formula & space group & case & functional & result \\
\hline
alpha-Ga$_2$O$_3$ & - & +2.4% [0001] uniaxial strain, lateral dimensions fixed & DFT-PBE & average distance from each atom to its closest neighbor 1.967 Å; minimum distance from Ga to its nearest neighbors 1.967 Å; largest Ga–ligand distance in the first coordination shell 2.126 Å \\
In4SbP3 & P-43m & +4.5% biaxial strain in the (001) plane, other dimensions held & DFT (r2SCAN) & average distance from each atom to its closest neighbor 2.687 Å; minimum distance from In to its nearest neighbors 2.665 Å; largest In–ligand distance in the first coordination shell 2.828 Å \\
FePtPd6 & Cmcm & on the lattice of FePtNi6 & DFT-PBEsol & average distance from each atom to its closest neighbor 2.477 Å; avg. NN distance at the Pd site (12 neighbors) 2.509 Å \\
NiAu & C2/m & -3% biaxial strain in the (100) plane, other dimensions held & DFT-PBEsol & average distance from each atom to its closest neighbor 2.486 Å; minimum distance from Ni to its nearest neighbors 2.422 Å; largest Ni–ligand distance in the first coordination shell 2.683 Å \\